With DFT (LDA), we obtain for C14 TiZn2 (remark: doubtful) a density of states within about 0.4 eV of the Fermi level of 1.098 states/eV per atom.

With DFT (r2SCAN), we obtain for Pt6Si5 [P21/m] (-2% uniaxial strain along [010]) a density of states within about 0.4 eV of the Fermi level of 0.143 states/eV per atom, an energy relative to the unstrained cell of 2.920 meV/atom and a uniaxial stress, positive in tension of -3.087 GPa.

With DFT-PBE, we obtain for Pt2Ni2GeSi [Cm, No. 8] a density of states within about 0.4 eV of the Fermi level of 0.341 states/eV per atom.

Calculations on Ti4Co7Ge6 [Im-3m] with PW91 (remark: doubtful) yield a density of states within about 0.4 eV of the Fermi level of 0.631 states/eV per atom.

Calculations on Zr6C5N [C2/m, No. 12] with optB88-vdW yield a density of states within about 0.4 eV of the Fermi level of 0.176 states/eV per atom.

Calculations on Au9InSn2 [P2, No. 3] with DFT (r2SCAN) yield a density of states within about 0.4 eV of the Fermi level of 0.282 states/eV per atom.

With DFT (r2SCAN), we obtain for TaWMo2N4 [P3m1] a density of states within about 0.4 eV of the Fermi level of 0.393 states/eV per atom.

With DFT-PBE, we obtain for FeNbO2Se2 [P2/m, No. 10] (NM calculation) (remark: doubtful) a density of states within about 0.4 eV of the Fermi level of 0.698 states/eV per atom.

With DFT-PBEsol, we obtain for V5B2Si T2 phase (under uniaxial strain of +2% in the [001] direction) a density of states within about 0.4 eV of the Fermi level of 0.473 states/eV per atom, an energy relative to the unstrained cell of 4.917 meV/atom and a uniaxial stress, positive in tension of 7.202 GPa.

With DFT-PBE, we obtain for W3VS8 [Pmm2] a density of states within about 0.4 eV of the Fermi level of 0.233 states/eV per atom.

With r2SCAN+rVV10, we obtain for Pt7NiGeSi7 [Pm] a density of states within about 0.4 eV of the Fermi level of 0.253 states/eV per atom.

Calculations on WMo7Ir5Pt3 [Pm, No. 6] (+2% uniaxial deformation along [001], cell otherwise fixed) with DFT-PBEsol yield a density of states within about 0.4 eV of the Fermi level of 0.608 states/eV per atom, an energy relative to the unstrained cell of 9.848 meV/atom and a uniaxial stress, positive in tension of 10.78 GPa.

With DFT (LDA), we obtain for Hf3ZrNb2N6 [P3m1, No. 156] a density of states within about 0.4 eV of the Fermi level of 0.343 states/eV per atom.

Calculations on RhCo [P4/mmm, No. 123] with DFT-PBEsol yield a density of states within about 0.4 eV of the Fermi level of 1.567 states/eV per atom, a spin polarisation near the Fermi level of -6.85 %, a largest spin moment on one atom of 1.281 μB and an energy relative to the R-3m order of -12.23 meV/atom.

Calculations on PdN6H12O4 [C2/m] (on the lattice of NiN6H12O4) with DFT (LDA) (remark: doubtful: the cells may be in different spin or electronic states, so their differences needn't come from the stated change) yield a density of states within about 0.4 eV of the Fermi level of 0.243 states/eV per atom.

Calculations on Si8C7Ge [Pm, No. 6] with DFT-PBEsol yield a density of states within about 0.4 eV of the Fermi level of 0.073 states/eV per atom.

Calculations on Ti3TaCo12 [R-3m, No. 166] ((0001) biaxial strain, ε = +1.2%) with optB86b-vdW yield a density of states within about 0.4 eV of the Fermi level of 1.220 states/eV per atom.

Calculations on ReMoO6 [P4212, No. 90] ((100) biaxial strain, ε = -3%) with DFT-PBEsol yield a density of states within about 0.4 eV of the Fermi level of 0.150 states/eV per atom and a mean in-plane stress, positive in tension of -11.67 GPa.

Calculations on Ti3Nb3Al2C4 [P-3m1, No. 164] ((0001) biaxial strain, ε = +1%) with DFT-PBEsol yield a density of states within about 0.4 eV of the Fermi level of 0.324 states/eV per atom, an energy relative to the unstrained cell of 2.853 meV/atom and a mean in-plane stress, positive in tension of 3.436 GPa.

With rev-vdW-DF2, we obtain for GeSi3C3Sn [P3m1] (+2% biaxial strain in the (0001) plane, other dimensions held) a density of states within about 0.4 eV of the Fermi level of 0.127 states/eV per atom, an energy relative to the unstrained cell of 11.34 meV/atom and a mean in-plane stress, positive in tension of 6.276 GPa.

With DFT (LDA), we obtain for Si11C [Pm, No. 6] a density of states within about 0.4 eV of the Fermi level of 0.062 states/eV per atom.

With r2SCAN+SOC, we obtain for MoRe3S4Te4 [R3m, No. 160] (remark: doubtful) a density of states within about 0.4 eV of the Fermi level of 0.244 states/eV per atom.

Calculations on Co3NiSi8 [R-3m, No. 166] ((0001) biaxial strain, ε = -2%) with DFT-PBEsol yield a density of states within about 0.4 eV of the Fermi level of 0.256 states/eV per atom, an energy relative to the unstrained cell of 11.62 meV/atom and a mean in-plane stress, positive in tension of -7.488 GPa.

Calculations on TiSn3S4Te4 [C2/m, No. 12] (under +5.4% shear between [100] and [010]) with optB88-vdW yield a density of states within about 0.4 eV of the Fermi level of 0.425 states/eV per atom, an energy relative to the unstrained cell of 5.263 meV/atom and a shear stress of 1.057 GPa.

With PW91, we obtain for SnGeSe4 [P21/c, No. 14] (+1.6% uniaxial deformation along [010], cell otherwise fixed) (remark: doubtful) a density of states within about 0.4 eV of the Fermi level of 0.200 states/eV per atom.

With DFT (LDA), we obtain for VMn3O8 [Pmmm, No. 47] ((010) biaxial strain, ε = +1.5%) a density of states within about 0.4 eV of the Fermi level of 0.353 states/eV per atom, a spin polarisation near the Fermi level of 8.85 % and a largest spin moment on one atom of 2.551 μB.

Calculations on HfNbCN [P2/m, No. 10] with r2SCAN+D3(BJ) yield a density of states within about 0.4 eV of the Fermi level of 0.312 states/eV per atom and an energy relative to the R3m order of 8.336 meV/atom.

With DFT (LDA), we obtain for Ga3Te2S [P3m1, No. 156] (ordered P3m1 structure with 33% unlike-atom pairs) (remark: doubtful: a label or description may not fit the structure that was computed) a density of states within about 0.4 eV of the Fermi level of 0.418 states/eV per atom.

Calculations on TaVN2 [P3m1, No. 156] with DFT-PBEsol yield a density of states within about 0.4 eV of the Fermi level of 0.548 states/eV per atom.

With DFT (r2SCAN), we obtain for Pu2C3-type La2C3 ((001) biaxial strain, ε = -1.6%) a density of states within about 0.4 eV of the Fermi level of 0.622 states/eV per atom.

Calculations on Hf2ZrCN2 [C2/m, No. 12] (C2/m-ordered) with DFT (r2SCAN) yield a density of states within about 0.4 eV of the Fermi level of 0.248 states/eV per atom.

With vdW-DF-cx, we obtain for Au4Ag5Sb3 [P3m1, No. 156] a density of states within about 0.4 eV of the Fermi level of 0.276 states/eV per atom.